Calculated properties

With harmonic transition-state theory on RPBE//rev-vdW-DF2, we obtain for the surface reaction Ru(chd)(CO)3* -> Ru(cyclo[CH2CHCHCHCHCH])(CO)3* + H* on the (10-15) surface of Ru precovered with 5.9 NH per nm² (1.69 nm² cell, chd: 1,3-cyclohexadiene) (remark: the layer rearranges into a higher form than its reference, and a lower one may exist; an adsorbed state may be short-lived; the search may have missed a lower arrangement of the layer; DFT didn't follow the whole path; may be too fast, as any rise to the separated fragments isn't counted) a lg(k_fwd/s⁻¹) at 200 °C of -2.1, a lg(k_fwd/s⁻¹) at 300 °C of 0.6 and a lg(k_fwd/s⁻¹) at 400 °C of 2.5.